transition state of the gas-phase oxidative addition MoCp2 + H2 → MoH2Cp2, along the triplet reaction path
functional: ωB97X-D3(BJ)
hydrogen–hydrogen separation in the breaking bond: 1.00 Å
Mayer bond index of the cleaving H–H bond: 0.42
Mo-H distance (shorter forming bond): 1.74 Å
Mo-H Mayer bond order (shorter forming bond): 0.52
Mo-H distance (longer forming bond): 1.75 Å
Mo-H Mayer bond order (longer forming bond): 0.52

gas-phase oxidative-addition TS for RhCl3 + H2 → RhH2Cl3, step 2 of 2 on the singlet surface
functional: ωB97X-D3(BJ)
d(H–H) of the breaking bond: 0.89 Å
Mayer bond index of the scissile H–H bond: 0.51
r(Rh–H) for the shorter of the bonds formed in the reaction: 1.63 Å
bond order from Mayer analysis of the shorter Rh–H bond formed on going from reactants to products: 0.48
rhodium–hydrogen distance of the longer bond formed during the reaction: 1.65 Å
Mayer bond order (MBO) of the longer Rh–H bond made in the reaction: 0.38

gas-phase oxidative addition Cu(hfac) + H2 → CuH2(hfac), hfac: hexafluoroacetylacetonate
functional: ωB97X-D3(BJ)
remark: a species has a lower, rearranged form; a species is a high-lying triplet, not what would really form
cleaved H-H bond distance in the product: 2.45 Å
residual Mayer bond order of the cleaved H-H bond in the product: 0.00
Cu-H distance (shorter new bond in the product): 1.52 Å
Cu-H Mayer bond order (shorter new bond in the product): 0.83
Cu-H distance (longer new bond in the product): 1.74 Å
Cu-H Mayer bond order (longer new bond in the product): 0.44

the transition state of the gas-phase oxidative addition Co(CH2CHCH2)(CO)2 + H2 → CoH2(CH2CHCH2)(CO)2, singlet path, step 1 of 2
functional: ωB97X-D3(BJ)
d(H–H) of the breaking bond: 0.77 Å
Mayer bond index of the scissile H–H bond: 0.93
r(Co–H) for the shorter of the bonds formed in the reaction: 2.20 Å
bond order from Mayer analysis of the shorter Co–H bond formed on going from reactants to products: 0.06
cobalt–hydrogen distance of the longer bond formed during the reaction: 2.59 Å
Mayer bond order (MBO) of the longer Co–H bond made in the reaction: 0.05

the transition state of the gas-phase oxidative addition Ir(acac)(cod) + H2 → IrH2(acac)(cod), singlet path; acac: acetylacetonate, cod: 1,5-cyclooctadiene
functional: ωB97X-D3(BJ)
hydrogen–hydrogen separation in the breaking bond: 1.06 Å
Mayer bond index of the cleaving H–H bond: 0.45
Ir-H distance (shorter forming bond): 1.65 Å
Ir-H Mayer bond order (shorter forming bond): 0.52
Ir-H distance (longer forming bond): 1.70 Å
Ir-H Mayer bond order (longer forming bond): 0.50

intermediate in the oxidative addition reaction IrCl3 + H2 → IrH2Cl3 in the gas phase, triplet state, old and new bonds both present
functional: ωB97X-D3(BJ)
d(H–H) of the breaking bond: 0.89 Å
Mayer bond index of the scissile H–H bond: 0.56
Ir–H distance (bond formed in the reaction): 1.73 Å
Mayer bond order of the Ir–H bond formed in the reaction: 0.39

MoO$_{2}$F$_{2}$ + H$_{2}$ → Mo(OH)$_{2}$F$_{2}$ addition transition state in the gas phase, reaction path with spin multiplicity 1
functional: ωB97X-D3(BJ)
hydrogen–hydrogen separation in the breaking bond: 1.06 Å
Mayer bond index of the cleaving H–H bond: 0.44
H-O distance (shorter forming bond): 1.28 Å
H-O Mayer bond order (shorter forming bond): 0.43
H-O distance (longer forming bond): 1.29 Å
H-O Mayer bond order (longer forming bond): 0.43

the transition state of the gas-phase protolysis SiH2I2 + N2H4 → SiHI2NHNH2 + H2, singlet path
functional: ωB97X-D3(BJ)
forming H–H bond length: 1.08 Å
MBO(H–H) for the bond being formed: 0.42

gas-phase oxidative addition of H$_{2}$ to Pt(CH$_{2}$CHCH$_{2}$)$_{2}$ to form PtH$_{2}$(CH$_{2}$CHCH$_{2}$)$_{2}$
functional: ωB97X-D3(BJ)
cleaved H-H bond distance in the product: 2.06 Å
residual Mayer bond order of the cleaved H-H bond in the product: 0.06
distance between the newly bonded Pt and H atoms in the product: 1.57 Å
Mayer bond index for the Pt-H bond formed in the product: 0.84
Hirshfeld charge on Pt in the product: 0.36 e

gas-phase oxidative addition IrCp + H2 → IrH2Cp
functional: ωB97X-D3(BJ)
cleaved H-H bond distance in the product: 2.08 Å
residual Mayer bond order of the cleaved H-H bond in the product: 0.02
distance between the newly bonded Ir and H atoms in the product: 1.61 Å
Mayer bond index for the Ir-H bond formed in the product: 0.92
Hirshfeld charge on Ir in the product: 0.07 e

transition state of the gas-phase silylation MoHCp(CO)3 + SiH4 → Mo(SiH3)Cp(CO)3 + H2, reaction path with spin multiplicity 1
functional: ωB97X-D3(BJ)
forming H–H bond length: 1.22 Å
MBO(H–H) for the bond being formed: 0.24

gas-phase oxidative addition of H2 to RhCl3 to form RhH2Cl3
functional: ωB97X-D3(BJ)
remark: a species has a lower, rearranged form; the bond is only partly broken in the product
cleaved H-H bond distance in the product: 1.00 Å
residual Mayer bond order of the cleaved H-H bond in the product: 0.37
distance between the newly bonded Rh and H atoms in the product: 1.56 Å
Mayer bond index for the Rh-H bond formed in the product: 0.57
Hirshfeld charge on Rh in the product: 0.50 e

gas-phase reaction HCl + SiH(OSiH3)3 → H2 + SiCl(OSiH3)3, second reactant: a molecular model of a hydride; surface modeled: silica
functional: ωB97X-D3(BJ)
H-H distance (new bond in the first product): 0.76 Å
H-H Mayer bond order (new bond in the first product): 1.00
length of the new silicon–chlorine bond in the second reaction product: 2.06 Å
MBO(Si–Cl) for the new bond in the second product: 1.12
q(Si) (Hirshfeld, reaction site, second product): 0.57 e

the transition state of the gas-phase protolysis SiH2I2 + HCl → SiHClI2 + H2, singlet path
functional: ωB97X-D3(BJ)
forming H–H bond length: 0.92 Å
MBO(H–H) for the bond being formed: 0.44

the transition state of the gas-phase protolysis MoH2Cp2 + CH3OH → MoH(CH3O)Cp2 + H2, singlet path
functional: ωB97X-D3(BJ)
forming H–H bond length: 1.00 Å
MBO(H–H) for the bond being formed: 0.55

the gas-phase oxidative addition Rh(acac)(cod) + H2 → RhH2(acac)(cod), acac: acetylacetonate, cod: 1,5-cyclooctadiene
functional: ωB97X-D3(BJ)
remark: a species has a lower, rearranged form
cleaved H-H bond distance in the product: 1.96 Å
residual Mayer bond order of the cleaved H-H bond in the product: 0.03
distance between the newly bonded Rh and H atoms in the product: 1.53 Å
Hirshfeld charge on Rh in the product: 0.36 e

gas-phase oxidative-addition TS for Pt(CH$_{3}$)$_{2}$(CO)$_{2}$ + H$_{2}$ → PtH$_{2}$(CH$_{3}$)$_{2}$(CO)$_{2}$, reaction path with spin multiplicity 1
functional: ωB97X-D3(BJ)
hydrogen–hydrogen separation in the breaking bond: 1.05 Å
Mayer bond index of the cleaving H–H bond: 0.47
forming Pt–H bond length: 1.66 Å
Mayer bond order of the forming Pt-H bond: 0.50

transition state of the gas-phase silylation SiH2Cl2 + SiH2Cl2 → SiHCl2SiHCl2 + H2, reaction path with spin multiplicity 1
functional: ωB97X-D3(BJ)
forming H–H bond length: 1.14 Å
MBO(H–H) for the bond being formed: 0.26

gas-phase oxidative addition of H$_{2}$ to Fe(CO)$_{4}$ to form FeH$_{2}$(CO)$_{4}$
functional: ωB97X-D3(BJ)
cleaved H-H bond distance in the product: 2.02 Å
residual Mayer bond order of the cleaved H-H bond in the product: 0.02
distance between the newly bonded Fe and H atoms in the product: 1.51 Å
Mayer bond index for the Fe-H bond formed in the product: 0.72
Hirshfeld charge on Fe in the product: -0.08 e

the transition state of the gas-phase protolysis SiH(CH3)3 + HI → SiI(CH3)3 + H2, singlet path
functional: ωB97X-D3(BJ)
forming H–H bond length: 0.84 Å
MBO(H–H) for the bond being formed: 0.57

initial complex formed between SiH$_{3}$N(CH$_{3}$)$_{2}$ and HCl in the gas phase before protolytic cleavage to SiH$_{2}$ClN(CH$_{3}$)$_{2}$ and H$_{2}$, singlet spin state
functional: ωB97X-D3(BJ)
H–H distance (bond formed in the reaction): 3.03 Å
MBO(H–H) for the bond made in the reaction: 0.00

transition state for the gas-phase silylation reaction SiHCl$_{3}$ + SiH$_{4}$ → SiH$_{3}$SiCl$_{3}$ + H$_{2}$, reaction path with spin multiplicity 1
functional: ωB97X-D3(BJ)
forming H–H bond length: 1.16 Å
MBO(H–H) for the bond being formed: 0.26

gas-phase oxidative addition Ru(cymene) + H2 → RuH2(cymene), cymene: p-cymene
functional: ωB97X-D3(BJ)
length of the H-H bond of the second reactant that undergoes reaction: 0.76 Å
MBO(H–H) for the reacting bond in the second reactant: 1.00

transition state for the gas-phase silylation reaction AlH(CH$_{3}$)$_{2}$ + SiH$_{4}$ → Al(SiH$_{3}$)(CH$_{3}$)$_{2}$ + H$_{2}$, reaction path with spin multiplicity 1
functional: ωB97X-D3(BJ)
forming H–H bond length: 1.10 Å
MBO(H–H) for the bond being formed: 0.33

the gas-phase oxidative addition Ir(C2H4)Cp + H2 → IrH2(C2H4)Cp
functional: ωB97X-D3(BJ)
cleaved H-H bond distance in the product: 1.84 Å
residual Mayer bond order of the cleaved H-H bond in the product: 0.05
distance between the newly bonded Ir and H atoms in the product: 1.57 Å
Mayer bond index for the Ir-H bond formed in the product: 0.87
Hirshfeld charge on Ir in the product: 0.11 e

hexagonal elemental ruthenium (Ru) (space group P6$_{3}$/mmc, No. 194), complex formed by two interstitial hydrogen atoms, supercell, N$_{sites}$ = 96
functional: r2SCAN
H–H separation in the most stable configuration found: 4.25 Å